Computed values

| formula | system | method | remark | change in zero-point vibrational energy (ZPVE) upon sublimation [kJ mol⁻¹] |
|---|---|---|---|---|
| sublimation In2(C7H17N2O)2(Me)4(s) → In2(C7H17N2O)2(Me)4(g) (C7H17N2O has SMILES CN(C)CC([O-])CN(C)C) | ordered model of a disordered molecular crystal, space group P$\bar{1}$, Z = 1 (primitive cell) | rev-vdW-DF2 | this method missed its lab check on differences between like compounds | -0.4 |
| solid Re(C7H11)(CO)3 (C7H11 has SMILES C=C(C)[CH-]C(=C)C) | molecular crystal, P21/m symmetry, primitive-cell Z = 2, hypothetical structure with the Mn analogue as template | rev-vdW-DF2 | this method missed its lab check on differences between like compounds | -3.2 |
| solid C3H6AsN (SMILES C[As](C)C#N) | molecular crystal, sp. gr. P$\bar{1}$, Z(primitive) = 2 | rev-vdW-DF2 | this method missed its lab check on differences between like compounds | -3.4 |